First-principles data

We ran transition-state theory on rev-vdW-DF2//r²SCAN+rVV10 on the reaction N-H* + HfCl4 → N-HfCl3* + HCl on (101)-oriented α-cristobalite SiO2 capped with 4.9 NH2 per nm² of surface (1.63 nm² supercell, gas pressure 10 Pa) (remark: this method missed its lab check on sticking probabilities; the slab has a lower form; the surface is metastable, as it has a lower form) and found that its log10 of the net turnover frequency in s⁻¹ at 150 °C, neglecting competing reactions is -0.4, its log10 of the net turnover frequency in s⁻¹ at 250 °C, neglecting competing reactions is 1.0, its log10 of the net turnover frequency in s⁻¹ at 350 °C, neglecting competing reactions is 0.6 and its log10 of the net turnover frequency in s⁻¹ at 450 °C, neglecting competing reactions is 0.2. We ran transition-state theory on optB88-vdW//r²SCAN+rVV10 on HfCl4 adsorbed on a full inhibitor layer of (dimethylamino)trimethylsilane (bound by SiMe3(NMe2) → SiC3H9* + C2H6N*; 1.3 per nm²) on clean C54-TiSi2(001) (simulation cell cross-section 1.57 nm²) (remark: not checked against measurements; it binds more strongly between the inhibitors; the slab has a lower form; with estimated vibrations) and found that its Arrhenius Ea for molecular desorption at 250 °C is 0.57 eV, its log10(k_des/s⁻¹) for molecular desorption at 150 °C is 10.9, its log10(k_des/s⁻¹) for molecular desorption at 250 °C is 12.2 and its log10(k_des/s⁻¹) for molecular desorption at 350 °C is 13.0. When an ordered monolayer of the thiol C11H24S (R-SH → RS* + ½ H2, R = undecyl) on clean W(110) single-crystal surface (molecular coverage 3.54 nm⁻², 1 per periodic cell) is calculated with optB88-vdW on rev-vdW-DF2 geometries (remark: not checked against measurements; noisy by about 0.05 eV), the φ (uncoated substrate) is 5.05 eV. When initially bare Cu(110), after adsorbing 11.2 O per nm² (0.72 nm² cell) is calculated with r²SCAN+rVV10 (remark: a rebuilt layer, which a real surface needn't reach; r2SCAN+rVV10's magnetism here may be an artefact), the mean QTAIM (Bader) atomic charge in the starting surface, surface Cu subsequently bonded to 1 added O is -0.01 e, the avg. Bader partial charge, surface Cu carrying 1 added O, after modification is 0.24 e, the initial mean bond distance to back-bonded Cu neighbors, intact bonds, for surface Cu that takes up 1 added O is 2.521 angstrom and the mean bond distance from surface Cu carrying 1 added O to its back-bonded Cu neighbors, intact bonds, after modification is 2.527 angstrom. When the reaction Pt(cod)* → Pt* + cod* on Si-terminated PtSi(011) (axes b < a < c) (cod: 1,5-cyclooctadiene) is calculated with harmonic transition-state theory on optB88-vdW//rev-vdW-DF2 (remark: the same calculation in rev-vdW-DF2 missed its lab check on barriers; the saddle has no imaginary mode on a rigid slab), the base-10 logarithm of the forward reaction rate constant in s⁻¹ at 200 °C is -5.0, the base-10 logarithm of the forward reaction rate constant in s⁻¹ at 300 °C is -2.0, the base-10 logarithm of the forward reaction rate constant in s⁻¹ at 400 °C is 0.2 and the log₁₀(k_−1/s⁻¹), reverse step, per site with θ = 1 for each reacting adsorbate, T = 300 °C is 1.6. We ran HSE06 on r²SCAN+rVV10 geometries on a proton bound to O at the head-to-tail 90° domain wall on (101) in tetragonal PbTiO3 (charge +1, defect at (0.5, 0.5, 0) of the non-polar parent's cell, one defect per 89 Å² of wall) (remark: not checked against measurements; the periodic cell distorts the wall's potential step; uncorrected for its images' field, which can attract the wall) and found that its binding energy of the defect to the domain wall, positive for attraction is 0.137 eV and its energy difference between the two domains (absolute value) is 0.045 eV. When the oxidation of the Ge–H bond in the Ge cluster model GeH(GeH3)2-H by H2O2 in aqueous solution (single-step oxidation in 1 M etchant, 6 extra water molecules treated explicitly) is calculated with ωB97M-V/C-PCM//B3LYP-D4 (remark: this method missed its lab check; the change with temperature is unreliable; B3LYP-D4 and ωB97M-V disagree, so the saddle may be misplaced; probably too high, as this functional overestimates saddles with a long O-O bond; ωB97M-V's barriers for Ge and SiGe are far above those from measured etch rates), the log10 of the per-bond transition state theory rate in s⁻¹ at 80 °C in 1 M etchant is -15.3. When the etch step *MoCl3 + *Cl → MoCl4(g) (the Mo is an adatom, and takes Cl from the terrace) on Mo(110) with 5.4×10¹⁴ cm⁻² Cl adsorbed on the terrace (1.12 nm^2 surface supercell) is calculated with transition-state theory on RPBE//r²SCAN+rVV10 (remark: not checked against measurements; a structure isn't fully relaxed; its electronic state is in doubt; the products lie above the transition state), the log10 of the rate constant of the barrier-crossing step at 25 °C, with k in s⁻¹ is 8.5, the log10 of the rate constant of the barrier-crossing step at 250 °C, with k in s⁻¹ is 10.1 and the log10 of the rate constant of the barrier-crossing step at 600 °C, with k in s⁻¹ is 11.0. We ran CCSD(T)//PBE0-D3(BJ) on the gas-phase reaction HfCl3Br → HfCl2Br + Cl (remark: not checked against measurements) and found that its bond strength as the dissociation enthalpy at T = 298 K is 500.9 kJ/mol. When the gas-phase dissociation Sc(vinyl)Cl2 → ScCl2 + C2H3 is calculated with PBE0-D3(BJ)//ωB97X-D3(BJ) (remark: not checked against measurements), the bond strength (BDE, 0 K) is 3.52 eV. When the aqueous conversion of [VO(C3H2O4)(OH)(H2O)2] (distorted octahedral, singlet, ligand bound by 2 carboxyl O) to [VO2(C3H3O4)(H2O)2] (trigonal bipyramidal, singlet, ligand bound by 1 carboxyl O, protonated at carboxyl O) (balanced by liquid water; ligand, in any protonation state: malonate) is calculated with LC-ωPBE-D3(BJ)/SMD//B3LYP-D4 with no outer waters (remark: not checked against measurements), the ΔG⦵ at 25 °C is 2.7 kJ/mol. We ran r²SCAN-D4//ωB97X-D3(BJ) on the gas-phase dissociative electron attachment e⁻ + Hf(NMe2)2(NEtMe) → Hf(NMe2)(NEtMe)⁻ + NMe2 (remark: not checked against measurements) and found that its minimum energy thermochemically required for the reaction at 0 K is 3.70 eV. When the F–F complex (F_O–F_O) in α-Al2O3 (charge -2, atom: F with 3 Al at 1.78 to 2.16 Å, 1 F at 2.13 Å and 1 O at 2.27 Å, part of the defect) is calculated with r²SCAN (remark: the vacancy's electrons may be shared out unevenly), the ground-state Bader charge of F is -0.94 e. When the reaction Si-O + HF → Si-F + H-O of one molecule with one Si-O bond in amorphous SiOₓ with x = 1.5 (modelled as Si44O66) (at one 1.63 Å bond picked as typical, with the attacked Si bonded to 3 O and 1 Si, and the leaving O to 2 Si at an angle of 146° to the bond, with the molecule beside it, before it reacts) is calculated with r²SCAN+rVV10 (remark: the glass is a bond-switching model), the QTAIM charge of the attacked Si center is 2.46 e, the Bader charge of the leaving oxygen is -1.64 e, the Bader charge q of the F from the incoming molecule is -0.79 e and the Bader effective charge of the H atom that undergoes transfer is 0.75 e. When the reaction In* + 3 F* + HBr(g) → In vacancy + InF2Br(g) + HF(g) at a top In atom (originally bonded to 3 O and 3 F) on fluorinated bixbyite In2O3(111), with 3.4 F per nm² (1.78 nm² cell) is calculated with r²SCAN+rVV10 (remark: this method missed its lab check on which materials etch), the energy change of the overall reaction per etched atom is 5.76 eV. We ran ωB97X-D3(BJ) on gaseous Se(OMe)⁺ (triplet, cation of: methoxoselenium) and found that its Se–O distance is 1.670 angstrom. When a Ga atom (bonded to 4 O at 1.82 to 1.88 Å) (the highest in coupling of 3 such) in amorphous InGaZnO4 of low density (4.75 g/cm³) (defect-free, quenched sample 2) is calculated with r²SCAN (remark: such values missed their lab check; a learned potential made the glass), the nuclear quadrupole coupling constant C_Q of ⁷¹Ga is 13.3 MHz and the EFG tensor asymmetry is 0.66. When the reaction Al(N(CH3)2)Cl2* → AlCl2* + N(CH3)2* on Al-terminated θ-CuAl2(001) is calculated with rev-vdW-DF2 (remark: this method puts whole depositions too far uphill), the energy of reaction with all species adsorbed separately is 0.53 eV. When lanthanum replacing hafnium paired with a vacancy of oxygen at the 180-degree domain wall on (010) in polar orthorhombic (Pca21) Hf0.5Zr0.5O2 (with the tetragonal pattern reversed and the polar layers in register, which is locally Pbca, cations ordered in planes that alternate along c, charge +1, defect at (0, 0, 0) and (-0.25, -0.25, 0.25) of the non-polar parent's cell, 3-fold O site, one defect per 53 Å² of wall) is calculated with r²SCAN+rVV10 (remark: not checked against measurements; uncorrected for its images' field, which can attract the wall; the defect changes its form as the wall passes), the energy difference between the two domains (absolute value) is 0.000 eV. When an O atom (bonded to 1 H at 0.97 Å, 1 Zn at 1.99 Å and 2 Hf at 2.23 to 2.75 Å; bonded to the added H; 0.1 Å into the amorphous InGaZn4O7 from the interface) at an O vacancy with added 2 H (charge +2; 0.1 Å into the amorphous InGaZn4O7 from the interface) in a stack of amorphous HfO2 on amorphous InGaZn4O7 is calculated with r²SCAN ΔSCF on HSE06 geometries (remark: atoms' shifts narrowly missed their lab check; one small model of the interface; includes a wider rearrangement of the stack), the O 1s chemical shift from the average binding energy in the bulk-like region of the amorphous InGaZn4O7 in the absence of the defect is 1.54 eV. We ran r²SCAN ΔSCF on a vacancy of As next to a vacancy of Ga in CuAu-I ordered InGaAs2 (P-4m2) (In and Ga in alternate (001) planes (the real alloy is mostly random), charge -2, atom: As with 1 Ga at 2.42 Å and 2 In at 2.59 Å, 2.3 Å from the defect) (remark: such values missed their lab check; one k-point can split like atoms by about 0.3 eV) and found that its As 3d core-electron binding energy shift (ΔCEBE) relative to the pristine lattice is -1.08 eV, its initial-state contribution to the As 3d core-level shift relative to the perfect crystal is -1.07 eV and its final-state contribution to the As 3d core-level shift relative to the perfect crystal is -0.01 eV. We ran r²SCAN ΔSCF on an O atom (of a hydroxyl; neighbours Zn at 2.02 Å (which has 5 O), Zn at 2.08 Å (4 O), In at 2.41 Å (3 O); H at 0.976 Å; 0.98 Å from the defect) at interstitial H (charge -1; as a hydroxyl; nearest metals Zn at 2.4 Å, Zn at 2.4 Å, In at 2.6 Å, Zn at 2.7 Å and Zn at 2.7 Å) in amorphous mixed oxide of indium, gallium and zinc in the atomic proportions 1:3:6 (remark: a learned potential made the glass; metals trap two of the electrons, and in HSE06 such forms are almost never as stable as charge +1; without the cell's charged background, about 0.2 eV higher per unit of positive charge) and found that its ΔBE(O 1s) relative to the O mean in the defect-free film is 1.19 eV. When an O atom (bonded to 4 Zn at 1.92 to 2.03 Å) in amorphous In-Ga-Zn oxide (In:Ga:Zn = 1:1:4) (defect-free, quenched sample 1) is calculated with LAK on r²SCAN geometries (remark: such values missed their lab check; a learned potential made the glass), the C_Q (e²qQ/h) of ¹⁷O is -2.08 MHz. When wurtzite MgO with 8 Be for Mg in 16 formula units (one quasi-random cell, stress-free, space group P1) is calculated with r²SCAN+rVV10 (remark: not checked against measurements; the wurtzite cell's phonons weren't tested), the shortest lattice parameter is 3.065 angstrom, the second-longest lattice constant is 3.087 angstrom, the length of the longest cell axis is 4.581 angstrom, the V/Z is 18.35 Å³ and the max. displacement from ideal site is 0.60 angstrom. When a free-standing (001) film of 8 cation layers cut from polar orthorhombic (Pca21) ZrO2 (polar axis c, bare, faces named by its polarization as cut) is calculated with r²SCAN+rVV10 (remark: this method missed its lab check; the film left that phase as it relaxed, and what it became depends on the search), the interlayer relaxation between cation layers 7 and 8 relative to the bulk (numbered from the positive polar surface) is 7.4 %. We ran r²SCAN with semicore states on an O atom (bonded to 4 In at 2.11 to 2.32 Å) in a-InZnO (In:Zn = 1:1) (no defects, quench #3) (remark: such values missed their lab check; a learned potential made the glass) and found that its C_Q (e²qQ/h) of ¹⁷O is -1.95 MHz. When O solute at the fcc Rh Σ5 (001) twist boundary (substitutional at Rh site, 2.77 solute atoms/nm²) is calculated with LAK + Landauer transport (remark: the same calculation in r2SCAN missed its lab check on pure metals' clean boundaries; the solute changed the boundary's structure; may not be converged), the solute-induced increase in specific grain boundary resistance is 0.115 fΩ m², the RA is 0.490 fΩ m², the mean electron reflection probability is 54.0 % and the ballistic Landauer conductance per unit area is 1.103 ×10¹⁵ S/m². We ran CCSD(T)//PBE0-D3(BJ) on the gas-phase reaction InH2(tBu) → InH3 + Me2C=CH2 (remark: not checked against measurements) and found that its molar enthalpy of reaction, Δ_rH_m, at 298 K is 72.3 kJ/mol. When the gas-phase electron-impact dissociative ionization e + CHI3 → CHI2⁺ + I + 2e is calculated with B2GP-PLYP-D3(BJ)//ωB97X-D3(BJ) (remark: this method's mean absolute error is over its lab check's limit), the minimum energy thermochemically required for the reaction at 0 K is 9.61 eV. When the C–Ge complex (C_Si–Ge_Si) in 4H-SiC (4H polytype, charge 0, Cs symmetry, local vibrational mode: the 2nd highest of 4, mainly a stretch of C-C, in a phonon gap) is calculated with r²SCAN (remark: its lab check passed, but had no case like this), the harmonic frequency is 698 1/cm, the harmonic frequency with ¹³C substituted for ¹²C at the defect C atom is 695 1/cm and the wavenumber ν̃ in the harmonic approximation (C-13 replacing one C-12 atom 1.66 Å away from the defect's C) is 688 1/cm. We ran transition-state theory on HSE06-D3(BJ)//r²SCAN+rVV10 with a ωB97M-V cluster correction on the etch step (*Si)2(*SiF)SiF + MeOH(g) → (*Si)2(*SiF)Si(OCH3) + HF(g) (MeOH replacing F) on Si(100)-(2×1):F with one F per dimer atom (supercell cross-section 1.18 nm²) (remark: r2SCAN+rVV10 missed its lab check on barriers) and found that its log10 of the reaction rate per free site in s⁻¹ from the gas phase at 1 Torr and 25 °C is -4.9, its log10 of the reaction rate per free site in s⁻¹ from the gas phase at 1 Torr and 250 °C is -2.1, its log10 of the reaction rate per free site in s⁻¹ from the gas phase at 1 Torr and 600 °C is -0.5, its log10 of the forward rate constant (s⁻¹) at 25 °C, starting from the adsorbed reactant is -1.5, its log10 of the forward rate constant (s⁻¹) at 250 °C, starting from the adsorbed reactant is 4.4 and its log10 of the forward rate constant (s⁻¹) at 600 °C, starting from the adsorbed reactant is 7.5. We ran transition-state theory on r²SCAN+rVV10 on PCl3 adsorbed on clean p(2×2)-reconstructed Ge(100) surface with asymmetric dimers (1.28 nm² supercell, gas pressure 10 Pa) and found that its log10(θ) at adsorption-desorption equilibrium for the intact molecule, 250 °C, reactions ignored is -4.3.